Calculated properties

r2SCAN gives kyanite (Al₂SiO₅) (-2.4% uniaxial strain along [100], other dimensions held) a nearest-neighbor distance averaged over all atoms of 1.712 Å, a d_min(O–first shell) of 1.616 Å and a longest O bond length in the first coordination shell of 1.969 Å.
MACE-MPA-0 (machine-learned potential) predicts that FePt₂Zn in P4/mmm, no. 123 has a modulus of rigidity (Hill average) of 78.37 GPa, an isotropic Young's modulus in the Voigt–Reuss–Hill (VRH) scheme of 207.1 GPa, a C11 of 308.7 GPa, a C12 of 104.6 GPa, a C13 of 157.2 GPa and a C33 of 281.2 GPa.
PET-OMAD-S (machine-learned potential) predicts that In₅AlN₄As₂ in P3m1, no. 156 has a B0 of 92 GPa.
HSE06 predicts that PbSn₄Se₅ in C2/m, no. 12 (-1.2% biaxial strain in the (001) plane) has a computed band gap of 0.00 eV.
RPA@r2SCAN predicts that TaTiNi₂ in P4/mmm, no. 123 has a formation energy from the elements of -0.18 eV per atom.
SevenNet-l3i5 (machine-learned potential) gives ScAgZn₂ in Fm-3m, no. 225 a B0 of 84 GPa.
PBEsol gives Fe₅PtPd₄ in Cmmm, no. 65 a computed band gap of 0.00 eV.
PBEsol gives Al₂InGa₅As₇Sb in Pm, no. 6 (-1% uniaxial strain along [001]) a V/N of 24.2 Å3/atom.